Relaxed structures from a DFT study of Mg on Hf's site next to W on Hf's site in HfZrO4 (Pc)

They can include metastable forms and reference structures, such as a clean host or a free molecule. Learned potentials proposed many of the starting structures, and made any amorphous part.

A periodic cell (Hf22MgO96WZr24), relaxed in HSE06:
144
Lattice="-5.2703 -10.0914 5.0721 -5.2277 5.0457 -10.1443 5.2845 -5.0457 -10.1443" pbc="T T T"
Zr -0.128 -1.244 -17.689
O -1.442 -4.963 -16.523
O -1.349 0.206 -16.459
O -0.685 -2.208 -15.969
Hf -2.414 -6.213 -15.204
Hf -2.356 -1.212 -15.203
Mg 0.128 -3.867 -15.098
O -3.83 -5.25 -13.945
O -1.226 -4.88 -13.941
O -3.766 -0.169 -13.949
O -1.092 0.138 -13.936
O -4.531 -7.921 -13.401
O -1.889 -7.249 -13.414
O -4.52 -2.876 -13.407
O -1.908 -2.179 -13.373
O 0.754 -2.878 -13.322
Zr -2.781 -8.892 -12.68
Zr -5.384 -6.22 -12.67
Zr -0.131 -6.196 -12.719
Zr -2.745 -3.899 -12.694
Zr 2.449 -3.886 -12.692
Zr -2.738 1.166 -12.668
Zr -0.126 -1.258 -12.641
O -3.978 -10.3 -11.354
O -4.005 -5.233 -11.395
O 1.248 -5.236 -11.393
O -1.369 -4.869 -11.393
O 3.872 -4.863 -11.401
O -4.016 -0.189 -11.407
O -1.388 0.175 -11.384
O -1.512 -10.018 -11.329
O -3.332 -7.896 -10.872
O -0.712 -7.277 -10.894
O -5.946 -7.235 -10.861
O -3.316 -2.872 -10.852
O 1.938 -2.863 -10.853
O -5.955 -2.204 -10.879
O -3.306 2.179 -10.858
O -0.691 -2.193 -10.83
W -2.409 -11.256 -10.136
Hf -5.058 -8.905 -10.143
Hf 0.244 -8.866 -10.101
Hf -2.421 -6.218 -10.143
Hf 2.847 -6.208 -10.134
Hf -5.049 -3.862 -10.118
Hf 0.209 -3.884 -10.131
Hf -2.436 -1.196 -10.14
Hf -5.056 1.172 -10.146
O -3.655 -10.323 -8.954
O -1.152 -9.929 -8.898
O -3.802 -5.242 -8.861
O 1.455 -5.224 -8.869
O -6.424 -4.886 -8.854
O -1.175 -4.868 -8.87
O 4.081 -4.88 -8.86
O -3.803 -0.192 -8.893
O -6.401 0.173 -8.875
O -1.186 0.176 -8.865
O -1.952 -12.214 -8.493
O 3.361 -7.24 -8.351
O -7.153 -2.202 -8.352
O -4.522 -7.962 -8.325
O 0.727 -7.904 -8.324
O -7.143 -7.247 -8.342
O -1.893 -7.229 -8.346
O -4.535 -2.861 -8.322
O 0.724 -2.869 -8.324
O -1.909 -2.167 -8.313
O -4.493 2.177 -8.342
Zr -0.104 -11.262 -7.601
Zr -2.734 -8.888 -7.585
Zr 2.527 -8.918 -7.566
Zr -5.387 -6.245 -7.585
Zr -0.125 -6.208 -7.587
Zr -8.008 -3.857 -7.572
Zr -2.78 -3.851 -7.589
Zr 2.502 -3.868 -7.594
Zr -0.133 -1.193 -7.586
Zr -2.765 1.127 -7.645
Zr -5.371 -1.14 -7.532
O -4.019 -10.277 -6.366
O 1.195 -10.269 -6.321
O -1.399 -9.918 -6.339
O -9.284 -5.244 -6.322
O -4.021 -5.228 -6.315
O 1.245 -5.226 -6.326
O -6.653 -4.881 -6.299
O -1.389 -4.85 -6.325
O -3.971 -0.097 -6.333
O -1.374 0.263 -6.313
O -0.732 -12.306 -5.849
O -3.334 -7.903 -5.794
O 1.916 -7.912 -5.773
O -5.956 -7.247 -5.786
O -0.717 -7.238 -5.806
O -8.607 -2.86 -5.793
O -3.342 -2.838 -5.787
O 1.924 -2.843 -5.797
O -5.961 -2.212 -5.779
O -0.706 -2.158 -5.781
O -3.198 2.455 -5.764
Hf 0.176 -13.982 -5.07
Hf -2.442 -11.278 -5.07
Hf -5.074 -8.937 -5.081
Hf 0.178 -8.909 -5.06
Hf -2.436 -6.212 -5.063
Hf 0.199 -3.857 -5.06
Hf -2.476 -1.125 -5.07
Hf -7.7 -6.239 -5.034
Hf -5.067 -3.871 -5.041
O -3.827 -10.273 -3.816
O -1.207 -9.912 -3.803
O -9.065 -5.217 -3.791
O -3.811 -5.24 -3.785
O -1.18 -4.87 -3.803
O -3.821 -0.221 -3.762
O -1.21 0.205 -3.797
O -6.43 -4.872 -3.742
O -1.913 -12.272 -3.272
O -4.555 -7.922 -3.26
O -1.919 -7.232 -3.274
O -4.546 -2.875 -3.253
O 0.723 -2.858 -3.261
O -1.915 -2.178 -3.267
O -7.15 -7.242 -3.238
Zr -2.779 -8.913 -2.532
Zr -5.386 -6.251 -2.52
Zr -0.146 -6.234 -2.533
Zr -2.782 -3.847 -2.522
Zr -0.164 -1.183 -2.53
O -4.027 -10.268 -1.255
O -1.419 -4.87 -1.256
O -1.412 -9.906 -1.248
O -4.083 -5.191 -1.246
O -3.39 -7.865 -0.747
O -3.33 -2.847 -0.706
O -0.714 -2.195 -0.732
O -5.982 -7.135 -0.592
Hf -2.45 -11.265 0.017
Hf -5.07 -8.92 0.024
Hf -2.437 -6.225 0.024
O -3.836 -10.251 1.268
O -3.8 -5.22 1.29
O -4.575 -7.912 1.822

A periodic cell (Hf22MgO96WZr24, charge -1, net moment 1 μB), relaxed in HSE06:
144
Lattice="-5.2703 -10.0914 5.0721 -5.2277 5.0457 -10.1443 5.2845 -5.0457 -10.1443" pbc="T T T"
Zr -0.126 -1.249 -17.672
O -1.558 -5.096 -16.526
O -1.374 0.198 -16.457
O -0.727 -2.223 -15.975
W -2.388 -6.217 -15.205
Hf -2.378 -1.211 -15.212
Mg 0.291 -3.776 -15.087
O -3.761 -5.308 -13.972
O -1.226 -4.86 -14.013
O -3.8 -0.191 -13.947
O -1.161 0.178 -13.945
O -1.935 -7.171 -13.531
O -4.532 -7.931 -13.382
O -4.516 -2.907 -13.407
O -1.904 -2.16 -13.38
O 0.757 -2.854 -13.271
Zr -2.758 -8.912 -12.667
Zr -5.377 -6.244 -12.655
Zr -0.106 -6.154 -12.745
Zr -2.726 -3.881 -12.715
Zr 2.483 -3.861 -12.669
Zr -0.116 -1.196 -12.657
Zr -2.754 1.169 -12.683
O -4.015 -10.244 -11.407
O -1.397 -9.916 -11.396
O -3.998 -5.219 -11.417
O 1.239 -5.24 -11.389
O -1.364 -4.852 -11.429
O 3.874 -4.864 -11.388
O -4.007 -0.184 -11.408
O -1.387 0.199 -11.388
O -3.329 -7.879 -10.883
O -0.717 -7.25 -10.933
O -3.309 -2.859 -10.855
O -5.94 -2.191 -10.877
O -3.33 2.209 -10.894
O -5.946 -7.228 -10.847
O 1.962 -2.881 -10.797
O -0.682 -2.171 -10.823
Hf -2.412 -6.213 -10.155
Hf -2.437 -11.287 -10.136
Hf -5.058 -8.918 -10.134
Hf 0.183 -8.906 -10.148
Hf 2.831 -6.221 -10.135
Hf -5.042 -3.861 -10.136
Hf 0.209 -3.863 -10.135
Hf -2.427 -1.171 -10.128
Hf -5.052 1.172 -10.146
O -3.801 -10.266 -8.874
O -1.167 -9.906 -8.861
O -3.801 -5.225 -8.878
O 1.448 -5.233 -8.867
O -6.428 -4.873 -8.865
O -1.175 -4.87 -8.884
O 4.085 -4.884 -8.858
O -3.815 -0.175 -8.883
O -6.42 0.191 -8.852
O -1.17 0.168 -8.862
O -1.903 -7.229 -8.358
O -7.145 -2.208 -8.369
O -4.523 2.198 -8.386
O -1.892 -12.272 -8.332
O -4.53 -7.914 -8.33
O 0.708 -7.917 -8.336
O -7.16 -7.229 -8.33
O 3.334 -7.238 -8.348
O -4.546 -2.873 -8.312
O 0.712 -2.877 -8.311
O -1.92 -2.178 -8.319
Zr -0.137 -11.284 -7.593
Zr -2.76 -8.913 -7.6
Zr 2.474 -8.909 -7.591
Zr -5.393 -6.236 -7.594
Zr -0.138 -6.226 -7.599
Zr -8 -3.857 -7.604
Zr -2.775 -3.86 -7.592
Zr 2.487 -3.875 -7.592
Zr -5.369 -1.159 -7.56
Zr -0.149 -1.187 -7.584
Zr -2.814 1.188 -7.545
O -4.016 -10.28 -6.317
O 1.214 -10.304 -6.283
O -1.397 -9.913 -6.32
O -9.284 -5.174 -6.318
O -4.025 -5.237 -6.324
O 1.229 -5.234 -6.328
O -6.656 -4.86 -6.315
O -1.402 -4.871 -6.332
O -4.01 -0.213 -6.336
O -1.386 0.196 -6.314
O -0.708 -12.291 -5.779
O -3.335 -7.903 -5.793
O 1.897 -7.918 -5.794
O -5.955 -7.232 -5.782
O -0.716 -7.248 -5.8
O -3.356 -2.862 -5.78
O 1.919 -2.855 -5.784
O -8.573 -2.743 -5.784
O -0.726 -2.194 -5.79
O -3.326 2.241 -5.837
O -6.012 -2.191 -5.73
Hf -5.074 -8.925 -5.054
Hf 0.177 -8.927 -5.068
Hf -2.444 -6.225 -5.063
Hf 0.183 -3.868 -5.065
Hf -2.483 -1.142 -5.069
Hf 0.168 -13.969 -5.035
Hf -2.438 -11.274 -5.05
Hf -7.7 -6.231 -5.049
Hf -5.068 -3.881 -5.048
O -3.81 -10.271 -3.789
O -1.176 -9.928 -3.788
O -9.046 -5.202 -3.801
O -3.82 -5.223 -3.795
O -6.445 -4.855 -3.782
O -1.192 -4.874 -3.801
O -3.809 -0.194 -3.763
O -1.188 0.177 -3.796
O -4.538 -7.913 -3.258
O -7.164 -7.23 -3.266
O -1.91 -7.236 -3.27
O -4.573 -2.862 -3.254
O 0.706 -2.864 -3.271
O -1.925 -2.181 -3.255
O -1.921 -12.273 -3.239
Zr -2.776 -8.911 -2.516
Zr -5.414 -6.239 -2.516
Zr -0.143 -6.238 -2.537
Zr -2.786 -3.849 -2.516
Zr -0.158 -1.179 -2.52
O -1.409 -4.869 -1.255
O -4.036 -10.277 -1.245
O -1.405 -9.907 -1.245
O -4.048 -5.223 -1.247
O -3.343 -7.898 -0.72
O -5.954 -7.229 -0.706
O -3.351 -2.861 -0.707
O -0.726 -2.194 -0.734
Hf -2.455 -11.269 0.015
Hf -5.084 -8.919 0.015
Hf -2.447 -6.223 0.021
O -3.824 -10.269 1.281
O -3.83 -5.23 1.287
O -4.552 -7.916 1.819

A periodic cell (Hf22MgO96WZr24, charge -2, net moment 2 μB), relaxed in HSE06:
144
Lattice="-5.2703 -10.0914 5.0721 -5.2277 5.0457 -10.1443 5.2845 -5.0457 -10.1443" pbc="T T T"
Zr -0.126 -1.238 -17.681
O -1.459 -4.988 -16.524
O -1.374 0.215 -16.462
O -0.716 -2.185 -15.963
W -2.381 -6.192 -15.183
Hf -2.377 -1.206 -15.218
Mg 0.246 -3.797 -15.119
O -3.817 -5.274 -13.968
O -1.229 -4.851 -13.984
O -3.799 -0.181 -13.956
O -1.161 0.182 -13.948
O -1.893 -7.222 -13.497
O -4.536 -7.928 -13.373
O -4.52 -2.889 -13.416
O -1.911 -2.155 -13.38
O 0.749 -2.859 -13.284
Zr -2.75 -8.905 -12.676
Zr -5.378 -6.228 -12.67
Zr -0.12 -6.166 -12.745
Zr -2.738 -3.887 -12.72
Zr 2.473 -3.866 -12.683
Zr -0.119 -1.203 -12.668
Zr -2.751 1.17 -12.688
O -4.016 -10.248 -11.403
O -1.394 -9.916 -11.403
O -3.999 -5.22 -11.413
O 1.239 -5.239 -11.394
O 3.874 -4.86 -11.399
O -1.368 -4.849 -11.421
O -4.008 -0.187 -11.419
O -1.388 0.194 -11.394
O -3.321 -7.885 -10.871
O -0.706 -7.241 -10.911
O -3.307 -2.859 -10.858
O -5.939 -2.19 -10.889
O -3.323 2.196 -10.892
O -5.941 -7.219 -10.848
O 1.958 -2.879 -10.807
O -0.68 -2.171 -10.826
Hf -2.412 -6.212 -10.153
Hf -5.05 1.171 -10.154
Hf -2.443 -11.292 -10.146
Hf -5.058 -8.914 -10.141
Hf 0.193 -8.904 -10.146
Hf 2.837 -6.22 -10.136
Hf -5.042 -3.855 -10.131
Hf 0.208 -3.867 -10.141
Hf -2.43 -1.172 -10.133
O -3.803 -10.268 -8.878
O -1.171 -9.904 -8.869
O -3.796 -5.225 -8.878
O 1.451 -5.229 -8.874
O -6.418 -4.875 -8.87
O -1.171 -4.87 -8.884
O 4.082 -4.882 -8.859
O -3.814 -0.167 -8.897
O -6.426 0.188 -8.886
O -1.171 0.167 -8.87
O -7.152 -2.203 -8.389
O -4.529 2.195 -8.385
O -1.902 -12.27 -8.335
O -4.533 -7.915 -8.331
O 0.708 -7.915 -8.341
O -7.161 -7.229 -8.336
O -1.908 -7.225 -8.349
O 3.336 -7.239 -8.346
O -4.537 -2.867 -8.322
O 0.713 -2.876 -8.316
O -1.915 -2.175 -8.323
Zr -0.136 -11.275 -7.6
Zr -2.763 -8.913 -7.608
Zr 2.503 -8.935 -7.579
Zr -5.396 -6.232 -7.599
Zr -0.132 -6.233 -7.602
Zr -2.777 -3.854 -7.595
Zr 2.492 -3.87 -7.601
Zr -8.013 -3.823 -7.563
Zr -0.144 -1.182 -7.592
Zr -5.394 -1.147 -7.554
Zr -2.813 1.183 -7.552
O -3.972 -0.241 -6.355
O -4.017 -10.281 -6.324
O 1.22 -10.289 -6.323
O -1.398 -9.907 -6.328
O -9.289 -5.217 -6.317
O -4.03 -5.235 -6.33
O 1.232 -5.227 -6.336
O -6.66 -4.882 -6.323
O -1.399 -4.867 -6.338
O -1.37 0.203 -6.323
O -0.71 -12.277 -5.779
O -3.335 -7.905 -5.795
O 1.898 -7.908 -5.794
O -5.957 -7.242 -5.79
O -0.714 -7.241 -5.8
O -3.335 -2.878 -5.771
O -8.601 -2.827 -5.771
O 1.923 -2.847 -5.788
O -6 -2.223 -5.802
O -0.718 -2.188 -5.796
O -3.33 2.229 -5.84
Hf -2.439 -11.273 -5.061
Hf -5.077 -8.927 -5.063
Hf 0.187 -8.933 -5.077
Hf -7.703 -6.234 -5.052
Hf -2.445 -6.22 -5.073
Hf -5.079 -3.868 -5.06
Hf 0.188 -3.863 -5.074
Hf -2.479 -1.14 -5.079
Hf 0.192 -13.958 -5.047
O -3.818 -10.275 -3.795
O -1.199 -9.91 -3.798
O -9.048 -5.208 -3.798
O -3.817 -5.23 -3.8
O -6.438 -4.872 -3.795
O -1.191 -4.868 -3.815
O -3.817 -0.204 -3.775
O -1.193 0.181 -3.806
O -4.542 -7.918 -3.266
O -7.164 -7.235 -3.267
O -1.918 -7.226 -3.273
O -4.562 -2.866 -3.262
O 0.708 -2.861 -3.274
O -1.921 -2.179 -3.26
O -1.923 -12.264 -3.246
Zr -2.777 -8.909 -2.529
Zr -5.412 -6.237 -2.523
Zr -0.145 -6.232 -2.549
Zr -2.788 -3.847 -2.532
Zr -0.158 -1.173 -2.528
O -4.028 -10.276 -1.25
O -1.405 -9.9 -1.252
O -4.045 -5.221 -1.258
O -1.407 -4.865 -1.274
O -3.347 -7.894 -0.735
O -5.955 -7.226 -0.707
O -3.346 -2.859 -0.716
O -0.724 -2.194 -0.737
Hf -2.451 -11.256 0.017
Hf -5.078 -8.917 0.011
Hf -2.446 -6.217 0.002
O -3.821 -10.254 1.284
O -3.828 -5.23 1.27
O -4.563 -7.91 1.814

A periodic cell (Hf22MgO96WZr24), relaxed in DD-r2SCAN (20.5% exact exchange):
144
Lattice="-5.2573 -10.0683 5.0593 -5.2122 5.0342 -10.1186 5.2723 -5.0342 -10.1186" pbc="T T T"
Zr -0.124 -1.237 -17.651
O -1.429 -4.942 -16.484
O -1.333 0.213 -16.424
O -0.677 -2.196 -15.921
Hf -2.406 -6.191 -15.173
Hf -2.35 -1.204 -15.172
Mg 0.132 -3.856 -15.067
O -3.826 -5.242 -13.918
O -1.227 -4.857 -13.916
O -3.766 -0.175 -13.923
O -1.101 0.151 -13.909
O -4.527 -7.911 -13.359
O -1.893 -7.217 -13.376
O -4.517 -2.878 -13.368
O 0.742 -2.88 -13.283
O -1.911 -2.158 -13.334
Zr -2.769 -8.869 -12.653
Zr -0.129 -6.176 -12.694
Zr -2.736 -3.886 -12.668
Zr 2.446 -3.874 -12.666
Zr -5.368 -6.201 -12.643
Zr -0.122 -1.247 -12.618
Zr -2.73 1.164 -12.643
O -3.986 -5.222 -11.371
O 1.252 -5.226 -11.37
O -1.358 -4.851 -11.37
O 3.87 -4.846 -11.378
O -3.997 -0.19 -11.383
O -1.375 0.181 -11.362
O -3.953 -10.284 -11.324
O -1.498 -9.99 -11.305
O -0.71 -7.255 -10.862
O -3.32 -7.882 -10.836
O -5.926 -7.211 -10.823
O -3.304 -2.866 -10.817
O 1.937 -2.858 -10.817
O -5.937 -2.193 -10.845
O -0.685 -2.18 -10.797
O -3.294 2.173 -10.824
W -2.409 -11.227 -10.118
Hf -5.045 -8.883 -10.121
Hf 0.238 -8.849 -10.083
Hf -2.415 -6.199 -10.123
Hf 2.837 -6.19 -10.115
Hf -5.037 -3.853 -10.098
Hf 0.207 -3.873 -10.113
Hf -2.429 -1.187 -10.121
Hf -5.043 1.169 -10.127
O -3.661 -10.307 -8.933
O -1.163 -9.898 -8.884
O 1.442 -5.218 -8.855
O -1.181 -4.847 -8.856
O -3.802 -0.196 -8.878
O -6.395 0.185 -8.862
O -1.191 0.185 -8.852
O -3.801 -5.235 -8.847
O -6.416 -4.863 -8.839
O 4.062 -4.858 -8.847
O -1.956 -12.175 -8.463
O -4.52 -7.952 -8.298
O 0.714 -7.897 -8.299
O -7.133 -7.215 -8.314
O -1.897 -7.199 -8.32
O 3.342 -7.208 -8.324
O -4.531 -2.863 -8.297
O 0.714 -2.871 -8.298
O -7.142 -2.183 -8.328
O -1.912 -2.149 -8.288
O -4.491 2.166 -8.32
Zr -0.107 -11.234 -7.588
Zr -2.728 -8.867 -7.571
Zr 2.52 -8.896 -7.554
Zr -5.374 -6.226 -7.571
Zr -0.125 -6.191 -7.574
Zr 2.496 -3.859 -7.581
Zr -7.986 -3.846 -7.557
Zr -2.771 -3.842 -7.576
Zr -0.132 -1.186 -7.573
Zr -2.76 1.128 -7.629
Zr -5.358 -1.134 -7.521
O -4.001 -10.254 -6.351
O 1.199 -10.247 -6.311
O -1.389 -9.89 -6.327
O -9.252 -5.233 -6.308
O -4.003 -5.217 -6.304
O 1.251 -5.216 -6.315
O -6.629 -4.864 -6.287
O -1.377 -4.833 -6.315
O -3.954 -0.101 -6.322
O -1.362 0.268 -6.304
O -0.729 -12.272 -5.826
O -3.323 -7.886 -5.771
O 1.912 -7.895 -5.752
O -5.938 -7.222 -5.762
O -0.714 -7.216 -5.785
O -8.582 -2.855 -5.769
O -3.33 -2.834 -5.765
O 1.922 -2.838 -5.775
O -5.944 -2.201 -5.759
O -0.702 -2.147 -5.759
O -3.193 2.438 -5.738
Hf 0.174 -13.948 -5.061
Hf -2.438 -11.247 -5.062
Hf -5.063 -8.916 -5.073
Hf 0.176 -8.89 -5.054
Hf -2.431 -6.193 -5.056
Hf 0.196 -3.848 -5.054
Hf -2.471 -1.119 -5.063
Hf -7.682 -6.22 -5.026
Hf -5.055 -3.862 -5.035
O -3.826 -10.254 -3.812
O -1.213 -9.88 -3.802
O -9.05 -5.21 -3.784
O -3.811 -5.233 -3.783
O -1.188 -4.848 -3.802
O -3.818 -0.219 -3.765
O -1.214 0.213 -3.796
O -6.422 -4.85 -3.741
O -1.918 -12.23 -3.258
O -1.924 -7.202 -3.261
O -1.919 -2.16 -3.253
O -4.554 -7.913 -3.246
O -7.141 -7.211 -3.223
O -4.543 -2.875 -3.242
O 0.711 -2.861 -3.248
Zr -2.772 -8.891 -2.531
Zr -5.373 -6.233 -2.519
Zr -0.147 -6.216 -2.534
Zr -2.775 -3.836 -2.523
Zr -0.163 -1.176 -2.529
O -4.01 -10.246 -1.255
O -1.409 -4.853 -1.259
O -1.403 -9.877 -1.249
O -4.066 -5.181 -1.248
O -3.383 -7.846 -0.739
O -3.321 -2.844 -0.697
O -0.712 -2.184 -0.723
O -5.973 -7.114 -0.58
Hf -2.447 -11.234 0.012
Hf -5.06 -8.9 0.02
Hf -2.435 -6.204 0.017
O -3.835 -10.232 1.259
O -3.804 -5.214 1.278
O -4.573 -7.904 1.824

A periodic cell (Hf22MgO96WZr24, charge -1, net moment 1 μB), relaxed in DD-r2SCAN (20.5% exact exchange):
144
Lattice="-5.2573 -10.0683 5.0593 -5.2122 5.0342 -10.1186 5.2723 -5.0342 -10.1186" pbc="T T T"
Zr -0.119 -1.241 -17.634
O -1.542 -5.078 -16.486
O -1.358 0.204 -16.421
O -0.719 -2.213 -15.93
W -2.38 -6.196 -15.171
Hf -2.369 -1.203 -15.18
Mg 0.291 -3.769 -15.053
O -1.225 -4.84 -13.985
O -3.756 -5.297 -13.943
O -3.795 -0.196 -13.921
O -1.163 0.187 -13.918
O -1.933 -7.143 -13.49
O -4.511 -2.909 -13.367
O -4.523 -7.918 -13.345
O -1.905 -2.14 -13.34
O 0.745 -2.86 -13.23
Zr -0.103 -6.138 -12.718
Zr -2.716 -3.868 -12.686
Zr -2.743 1.167 -12.658
Zr -2.746 -8.89 -12.64
Zr -5.359 -6.225 -12.628
Zr 2.481 -3.852 -12.644
Zr -0.113 -1.189 -12.631
O -3.993 -10.222 -11.38
O -1.383 -9.888 -11.371
O -3.977 -5.208 -11.392
O 1.247 -5.23 -11.366
O -1.35 -4.835 -11.404
O 3.875 -4.846 -11.365
O -3.986 -0.185 -11.384
O -1.372 0.204 -11.365
O -0.71 -7.228 -10.897
O -3.316 2.203 -10.861
O -3.315 -7.862 -10.847
O -5.924 -7.205 -10.812
O -3.295 -2.854 -10.818
O 1.962 -2.876 -10.762
O -5.919 -2.18 -10.842
O -0.675 -2.159 -10.787
Hf -2.43 -11.258 -10.116
Hf -5.043 -8.897 -10.113
Hf 0.185 -8.886 -10.126
Hf -2.405 -6.194 -10.133
Hf 2.825 -6.202 -10.116
Hf -5.028 -3.852 -10.115
Hf 0.21 -3.854 -10.116
Hf -2.419 -1.163 -10.108
Hf -5.037 1.169 -10.126
O -3.797 -10.249 -8.858
O -3.797 -5.219 -8.863
O 1.438 -5.225 -8.854
O -6.417 -4.852 -8.851
O -1.179 -4.848 -8.869
O -3.812 -0.18 -8.869
O -1.17 -9.875 -8.847
O 4.068 -4.862 -8.844
O -6.41 0.202 -8.838
O -1.175 0.179 -8.847
O -4.516 2.185 -8.363
O -1.895 -12.23 -8.305
O -4.524 -7.905 -8.304
O 0.701 -7.907 -8.309
O -7.146 -7.199 -8.304
O -1.904 -7.2 -8.331
O 3.32 -7.206 -8.322
O -4.54 -2.875 -8.285
O 0.704 -2.879 -8.285
O -7.131 -2.19 -8.343
O -1.922 -2.159 -8.292
Zr -0.134 -11.254 -7.579
Zr -2.75 -8.892 -7.585
Zr 2.472 -8.886 -7.575
Zr -5.376 -6.218 -7.58
Zr -0.135 -6.208 -7.585
Zr 2.484 -3.865 -7.58
Zr -7.977 -3.847 -7.59
Zr -2.764 -3.85 -7.579
Zr -0.146 -1.18 -7.571
Zr -5.354 -1.154 -7.547
Zr -2.804 1.185 -7.531
O -3.996 -10.258 -6.305
O 1.22 -10.282 -6.271
O -1.384 -9.884 -6.308
O -9.249 -5.165 -6.305
O -4.005 -5.227 -6.313
O 1.237 -5.225 -6.317
O -1.388 -4.854 -6.32
O -6.629 -4.843 -6.304
O -3.991 -0.216 -6.326
O -1.373 0.201 -6.303
O -0.702 -12.256 -5.756
O -3.322 -7.887 -5.77
O 1.896 -7.901 -5.77
O -5.935 -7.209 -5.759
O -0.71 -7.225 -5.777
O -3.342 -2.857 -5.757
O 1.919 -2.851 -5.762
O -8.549 -2.739 -5.763
O -0.719 -2.183 -5.768
O -3.315 2.231 -5.812
O -5.994 -2.181 -5.708
Hf 0.178 -8.906 -5.059
Hf -2.438 -6.206 -5.055
Hf 0.184 -3.86 -5.058
Hf -2.475 -1.135 -5.061
Hf 0.169 -13.936 -5.029
Hf -2.431 -11.244 -5.043
Hf -5.061 -8.904 -5.047
Hf -7.68 -6.212 -5.041
Hf -5.054 -3.872 -5.041
O -3.808 -10.253 -3.787
O -1.181 -9.895 -3.786
O -9.031 -5.196 -3.795
O -3.818 -5.217 -3.793
O -1.197 -4.852 -3.799
O -6.436 -4.834 -3.781
O -3.805 -0.196 -3.766
O -1.191 0.186 -3.794
O -7.153 -7.201 -3.252
O -1.913 -7.206 -3.257
O 0.697 -2.866 -3.258
O -1.923 -12.231 -3.225
O -4.534 -7.904 -3.244
O -4.567 -2.863 -3.24
O -1.926 -2.162 -3.241
Zr -2.767 -8.89 -2.515
Zr -5.398 -6.22 -2.515
Zr -0.142 -6.219 -2.536
Zr -2.777 -3.84 -2.516
Zr -0.155 -1.173 -2.52
O -1.397 -4.852 -1.257
O -4.016 -10.255 -1.247
O -1.393 -9.878 -1.246
O -4.028 -5.213 -1.248
O -3.331 -7.882 -0.711
O -5.935 -7.206 -0.696
O -3.339 -2.856 -0.697
O -0.721 -2.183 -0.726
Hf -2.449 -11.239 0.009
Hf -5.071 -8.898 0.01
Hf -2.441 -6.203 0.015
O -3.821 -10.25 1.271
O -3.827 -5.223 1.277
O -4.548 -7.906 1.82
